Simulation summary

cuprostibite (Cu2Sb) by GGA-PBEsol -> formation energy from the elements 0.00 eV per atom [expt.: formation enthalpy = -2.74 kcal/mol (298 K)]